Computed values

KAg2SnF8 (P2/m, No. 10) by r2SCAN meta-GGA → formation energy per atom -2.2 eV per atom
LaAu2ZnGa2 (P-3m1) by r2SCAN meta-GGA → formation energy per atom -0.6 eV per atom
Y2HfInN (P4/mmm, No. 123) by r2SCAN meta-GGA → formation energy per atom -1.0 eV per atom
Cs2Y2NpS6 (C2/m, No. 12) by r2SCAN+rVV10 → formation energy per atom -2.1 eV per atom
MgZr3Pd4 (I4/mmm, No. 139) by r2SCAN meta-GGA → formation energy per atom -0.6 eV per atom
Cr2NiIr (P4/mmm, No. 123) by r2SCAN meta-GGA → formation energy per atom -0.1 eV per atom
Ba4LaPt3O12 (C2/m, No. 12) by r2SCAN meta-GGA → formation energy per atom -2.1 eV per atom
LiTl3Mn2Cl9 (P-3m1, No. 164) by r2SCAN+U → formation energy per atom -1.4 eV per atom
RbFeSeS (Immm, No. 71) by r2SCAN+rVV10 → formation energy per atom -1.0 eV per atom
Cu7V6O19 (P-1) by r2SCAN+U → formation energy per atom -1.8 eV per atom
La2IrPd3Al4 (P-4m2) by r2SCAN meta-GGA → formation energy per atom -0.9 eV per atom
Ba6ZnMn2Cl6F12 (P-3, No. 147) by r2SCAN+U → formation energy per atom -3.4 eV per atom
Zr2Rh4Zn3 (C2/m) by r2SCAN meta-GGA → formation energy per atom -0.7 eV per atom
Ca8AuSb5 (I-4, No. 82) by r2SCAN+rVV10 → formation energy per atom -1.2 eV per atom
Cs2KRhH6 (Fm-3m, No. 225) by r2SCAN meta-GGA → formation energy per atom -0.4 eV per atom
La2AgIn3 (P3m1, No. 156) by r2SCAN meta-GGA → formation energy per atom -0.6 eV per atom